First-principles data

With r2SCAN, we obtain for palladium(IV) fluoride in I4/mmm an energy to give off F2 of 1.76 eV per molecule and a mass that the first step gives off as F2 of 10.4 %.
With r²SCAN+U, we obtain for CsVF4 in Pmmn an energy to give off F2 of 7.42 eV per molecule and a mass that the first step gives off as F2 of 2.4 %.
With r²SCAN+U, we obtain for FeLi2F6 in P42/mnm an energy to give off F2 of 0.66 eV per molecule and a mass that the first step gives off as F2 of 10.3 %.
Calculations on AgCsF6 in R-3 with r²SCAN+rVV10 yield an energy to give off F2 of 0.77 eV per molecule and a mass that the first step gives off as F2 of 10.7 %.
Calculations on PbZrF8 in I-4m2 with r²SCAN+rVV10 (remark: the crystal is unstable) yield an energy to give off F2 of 1.99 eV per molecule.
With r2SCAN, we obtain for PbGeF8 in Cmmm an energy to give off F2 of 1.46 eV per molecule and a mass that the first step gives off as F2 of 8.8 %.
With r2SCAN, we obtain for AgCs2F6 in I4/mmm an energy to give off F2 of 2.03 eV per molecule and a mass that the first step gives off as F2 of 7.8 %.
With a search for the first decomposition (r²SCAN+rVV10), in part estimated by learned potentials, we obtain for CrBaF6 in R-3m an energy to give off F2 of 3.73 eV per molecule and a mass that the first step gives off as F2 of 6.3 %.
With r²SCAN+U, we obtain for caesium hexafluorocobaltate(IV) in Fm-3m an energy to give off F2 of 2.43 eV per molecule and a mass that the first step gives off as F2 of 4.3 %.
With r²SCAN+U, we obtain for CrCs2F6 in Fm-3m an energy to give off F2 of 3.92 eV per molecule and a mass that the first step gives off as F2 of 4.4 %.
With r²SCAN+U, we obtain for CoRbCs2F6 in Fm-3m an energy to give off F2 of 5.13 eV per molecule and a mass that the first step gives off as F2 of 3.6 %.
With r2SCAN, we obtain for PdBeF6 in R-3 an energy to give off F2 of 1.76 eV per molecule and a mass that the first step gives off as F2 of 8.3 %.
With r²SCAN+U, we obtain for manganese(IV) fluoride in I41/a an energy to give off F2 of 2.15 eV per molecule and a mass that the first step gives off as F2 of 14.5 %.
With r2SCAN, we obtain for Pb2Cs3F11 in I4/mmm (species: F2) an energy to give off F2 of 2.51 eV per molecule and a mass that the first step gives off as F2 of 1.5 %.
Calculations on lead fluosilicate in R-3m with r2SCAN yield an energy to give off F2 of 8.33 eV per molecule and a mass that the first step gives off as F2 of 10.9 %.
With r2SCAN, we obtain for NiMgF6 in R-3 an energy to give off F2 of 1.42 eV per molecule and a mass that the first step gives off as F2 of 9.6 %.
Calculations on CuCs2F6 in I4/mmm with r2SCAN yield an energy to give off F2 of 0.91 eV per molecule and a mass that the first step gives off as F2 of 4.3 %.
With r2SCAN, we obtain for PdCeF6 in Fm-3m an energy to give off F2 of 3.93 eV per molecule and a mass that the first step gives off as F2 of 2.1 %.
Calculations on AuCdF7 in P-1 with r2SCAN yield an energy to give off F2 of 1.29 eV per molecule and a mass that the first step gives off as F2 of 8.6 %.
Calculations on AgK2F6 in I4/mmm with r²SCAN+rVV10 yield an energy to give off F2 of 1.37 eV per molecule and a mass that the first step gives off as F2 of 6.3 %.
Calculations on caesium hexafluorobismuthate in R-3 with r2SCAN yield an energy to give off F2 of 2.64 eV per molecule and a mass that the first step gives off as F2 of 6.3 %.
Calculations on MnZnF6 in R-3 with r²SCAN+U yield an energy to give off F2 of 3.44 eV per molecule and a mass that the first step gives off as F2 of 8.1 %.
With r²SCAN+U, we obtain for CrZnF6 in R-3 an energy to give off F2 of 2.24 eV per molecule and a mass that the first step gives off as F2 of 8.2 %.
With r²SCAN+U, we obtain for rubidium iron tetrafluoride in Pbcm an energy to give off F2 of 6.16 eV per molecule and a mass that the first step gives off as F2 of 4.4 %.
With r2SCAN, we obtain for TiAgF6 in P-1 an energy to give off F2 of 2.76 eV per molecule and a mass that the first step gives off as F2 of 7.0 %.
Calculations on AuCaF7 in P-1 (species: F2) with PBE yield an energy to give off F2 of 1.00 eV per molecule and a mass that the first step gives off as F2 of 10.3 %.
With r2SCAN, we obtain for PdBF7 in P3m1 an energy to give off F2 of 1.76 eV per molecule and a mass that the first step gives off as F2 of 7.6 %.